CdPtCl$_{6}$ (space group #163) by r²SCAN+rVV10 -> electron effective mass in the ab plane 8.5 m0, conduction-band effective mass along c 3.0 m0
CuPd$_{2}$O$_{5}$ (space group #15) by DFT-r2SCAN -> electron effective mass along an axis tilted 2 degrees from [10$\bar{1}$] 1.4 m0, electron mass parallel to the b-axis 1.4 m0, electron effective mass along an axis tilted 23 degrees from [101] 2.0 m0